r²SCAN+rVV10//rev-vdW-DF2 run on SiH3SiH2 on Ni/Si-terminated NiSi(111) with 1.9 dmap nm⁻² preadsorbed, 1.54 nm² cell, dmap: 1-dimethylamino-2-propoxide (remark: the same calculation in rev-vdW-DF2 missed its lab check on clean surfaces; the layer has a lower arrangement that the search missed; the clean surface's cell may differ in width) finished: change in adsorption energy relative to the clean surface (positive = weaker binding) = 0.24 eV
RPBE on r²SCAN geometries run on amorphous Ta50N32O18 with one Ta atom replaced by Ga, mean of the per-site values (remark: not checked against measurements; a learned potential made the glass; other atoms move most in some hops; some hops don't start from their lowest state; some hops end in hardly any well; sites were chosen for an easy hop of the host's atom) finished: energy barrier for hopping into an adjacent Ta vacancy = 0.60 eV
HSE06 hybrid DFT run on fluorine substituting for oxygen in amorphous gallium zinc oxide with Ga:Zn = 2:1, O site originally coordinated by two Ga at 1.81 and 1.88 Å and one Zn at 1.99 Å (remark: a learned potential made the glass; not checked against measurements; one site in one model; includes a lasting rearrangement of the glass) finished: Fermi level, counted upwards from the conduction band minimum, at which the ion takes two electrons and parts into a neutral O vacancy and a distant ion (charge +1) = -0.04 eV
ωB97M-V//r²SCAN+rVV10 run on diamond(001)-2x1, H-covered except at the site, reaction NH3(g) → NH2* + H* (dissociative adsorption) at the two atoms of one dimer (bare C and bare C), 1.01 nm² supercell (remark: r2SCAN+rVV10 missed its lab check on barriers) finished: activation barrier relative to the adsorbed state = 0.62 eV, ETS relative to separated reactants = 0.39 eV, energy barrier of the reverse step = 3.41 eV
GGA-PBEsol run on Br-doped Σ5 (310)[001] symmetric tilt grain boundary of bcc Mo, 0.78 nm² per solute atom (remark: the same calculation in r2SCAN missed its lab check) finished: lowest segregation energy, referenced to a substitutional site in bulk Mo (negative values favour segregation) = -1.25 eV
PBEsol ΔSCF on r²SCAN+rVV10 geometries run on amorphous InGaZnO4 surface at a coverage of 6.9 OH per nm², surface Ga atom (bonded to 3 O, and to N of the adsorbate; 1.1 Å below the adsorbate-free surface's top heavy atom) beside the adsorbed product of the step O-Hf(NEtMe)3* + H2O → O-Hf(NEtMe)2(OH)* + HNEtMe (earlier: Hf(NEtMe)4 binds at O-H and loses NEtMe as HNEtMe), adsorbed at an areal density of 0.86/nm² (remark: its lab check passed, but had no case like this; one small patch, and a learned potential made the glass; the surface is metastable, as it has a lower form; its calibration, in a metal, may not carry over; the product may have lower forms) finished: EB(Ga 2p3/2) (adsorbate-free surface E_vac = 0, calibrated to one experimental line) = 1121.71 eV
r2SCAN meta-GGA run on 4H-SiC (P63mc) with S on 1.56% of the C sites (7.6×10²⁰ cm⁻³), periodic array of neutral dopants, site beside 4 Si (hexagonal), at the undoped r2SCAN lattice, site symmetry m (remark: not checked against measurements; another form is close in energy, and other methods may prefer it) finished: mean nearest-neighbour distance of sulfur = 2.240 angstrom, shortest distance from S to an atom in its first coordination shell = 2.158 angstrom, maximum S–ligand bond length = 2.479 angstrom, off-centre displacement of sulfur = 0.08 angstrom, average nearest-neighbor distance of the replaced atom in the undoped crystal = 1.886 angstrom, direction-averaged linear strain of the lattice at zero stress = 0.283 %
rev-vdW-DF2 run on CH3OH* → CH2OH* + H* on Ir(211) precovered with 1.6 hfac nm⁻², 1.82 nm² cell, hfac: hexafluoroacetylacetonate (remark: this method missed its lab check on clean surfaces' barriers) finished: activation energy from the adsorbed reactant = 0.58 eV, reverse reaction barrier with respect to separately adsorbed products = 1.07 eV
DD-r²SCAN run on anatase TiO2 in I41/amd, Mg on Ti's site, net spin 2 μB at charge +2 and 1 μB at charge +1 (remark: the same atoms are lower as another defect; such values missed their lab check) finished: vertical emission energy for radiative electron capture at charge state +2 = 1.72 eV
transition-state theory on r²SCAN+rVV10 run on otherwise adsorbate-free GaN(10-10) surface, reaction SiH3* → SiH2* + H* (decomposition of an adsorbed fragment; the group's H moves to a surface Ga atom that is three or more bonds from its site, and its Si atom bonds to a surface N atom that is two bonds from its site) at two bonded surface atoms (Ga-H and N-SiH3), 1.32 nm² supercell (remark: this method missed its lab check on barriers) finished: log10 of k in 1/s for the activated step at a temperature of 700 °C = 5.7, log10 of k in 1/s for the activated step at a temperature of 900 °C = 6.8, log10 of k in 1/s for the activated step at a temperature of 1100 °C = 7.6
r²SCAN+rVV10 run on clean (2 × 1) Si(001) surface, gain peak (mostly the Si-H stretch of SiH bonded to three Si) in the infrared difference spectrum (after less before, reacting groups only, field normal to the surface, 20 cm-1 line width) of the step SiH3CH3(g) → SiH2CH3* + H* (at the two atoms of one dimer (bare Si and bare Si)), 2.4 nm² surface cell (remark: not checked against measurements; the product may have lower forms) finished: gain in integrated IR intensity per cell, taken as that of one line of matching height = 11 km/mol
r2SCAN meta-GGA run on Y diffusion along the coincidence interface of Rh(111) with Al-terminated α-Al2O3(0001), matched at 3:1 surface cells, rotated by 30°, Al2O3 strained by -2.2% and -2.2% (remark: this method missed its lab check; an idealized interface; the cell's two interfaces act on each other across the thin layer) finished: segregation energy relative to the most stable site in bulk Rh (negative = favourable) = -2.09 eV